Simulation summary

| crystal | symmetry | system | theory | remark | result |
|---|---|---|---|---|---|
| ZnCdMnNbO6 | P1 | spins alternating (001) planes | HSE06 hybrid DFT | doubtful: it includes the strain energy of another functional's geometry | total energy relative to the ferromagnetically initialized calculation -0.44 meV per Mn atom |
| ScCuF6 | R-3m, No. 166 | - | MS-PBEl | - | net magnetization 0.2 μB/atom |
| AgCN | R3m | - | rVV10 | - | C44 -0.69 GPa |
| C2Cl3N | P2_1/c, No. 14 | under 1.5 GPa pressure | HSE06+D3(BJ) | - | theoretical electronic band gap 5.8 eV |
| Al5PAs4 | Imm2 | - | optB88-vdW | - | atomic volume 23 Å³ per atom |
| CsAgAu2Se2 | P-1, No. 2 | - | SevenNet-l3i5 (machine-learned potential) | - | energy relative to the C2/m ordering with 67% unlike pairs -0.001 meV per atom |
| HfZr3Mo2Si4 | Amm2, No. 38 | (001) plane strained biaxially by +2% | DFT (PBEsol) | - | atomic volume 17 Å³ per atom |
| CoCN2 | P63/mmc | - | PBEsol+SOC | - | density of states within about 0.2 eV of the Fermi energy 0.380 states/eV per atom |
| YNbS4 | I4_1/a, No. 88 | - | MACE-MPA-0+D3(BJ) (machine-learned potential) | - | C11 94.92 GPa; C12 77.95 GPa; C13 47.40 GPa; C33 75.30 GPa; C44 -22.98 GPa |
| Ca2W2N5 | C2/m, No. 12 | same cell size and shape as Sr2W2N5 | r2SCAN meta-GGA | - | density of states within about 0.2 eV of the Fermi energy 0.211 states/eV per atom |
| FeSi2 | Cmce | +3% biaxial strain in the (100) plane, other dimensions held | HSE06 hybrid DFT | - | mean NN distance 2.345 angstrom; d_min(Si–first shell) 2.343 angstrom; longest Si–neighbour distance in the first coordination sphere 2.653 angstrom |
| TaNbCo4Mo2 | P-4m2 | - | OFR2 | - | density of states within about 0.2 eV of the Fermi energy 1.324 states/eV per atom |
| GeAs2Te4 | R-3m, No. 166 | - | evGW0@r2SCAN | doubtful | theoretical electronic band gap 0.2 eV |
| CrPtF6 | P-31c, No. 163 | - | MACE-MPA-0 (machine-learned potential) | without LO-TO splitting | top zone-centre optical mode 515 cm⁻¹ |
| Ni12AlAgCu2 | P-1 | +1.5% biaxial strain in the (010) plane | PBEsol+DMFT | - | largest lasting magnetic moment of any d shell in the paramagnetic regime 0.324 μ_B; largest instantaneous d-shell moment m_inst 1.022 μ_B; QP mass enhancement 2.177 |
| Zr2MnPt9 | P4/mmm, No. 123 | - | r2SCAN meta-GGA | - | net magnetization 0.4 μB/atom |
| Ba2Ni3Sb2O2 | I4/mmm, No. 139 | - | PBEsol+SOC | - | density of states within about 0.2 eV of the Fermi energy 0.662 states/eV per atom; largest absolute orbital contribution to an atom's magnetic moment 0.106 μ_B |
| MgCdZn2Se4 | I-42m, No. 121 | - | HSE06 hybrid DFT | - | atomic volume 25 Å³ per atom |
| SrMgF4 | I4_1/a, No. 88 | - | SOGGA | doubtful: it includes the strain energy of another functional's geometry | ΔH_f -3.6 eV/atom |
| In3SiCP2N | Pm | - | MACE-MPA-0 (machine-learned potential) | without LO-TO splitting | top zone-centre optical mode 459 cm⁻¹ |
| Ni5Cu2 | Immm, No. 71 | - | DFT (PBEsol) | - | net magnetization 0.3 μB/atom |
| Mg3InSn4 | Pmmm, No. 47 | - | PET-MAD-S 1.6 (machine-learned potential) | - | atomic volume 24 Å³ per atom |
| La2Ag2ZnCd | P-3m1, No. 164 | - | DFT (PBEsol) | - | density of states within about 0.4 eV of the Fermi energy 0.735 states/eV per atom |
| C6H6In2F2O4 | P-1, No. 2 | under 1 GPa pressure | r2SCAN+D3(BJ)-ATM+SOC | - | theoretical minimum vertical band gap 3.529 eV |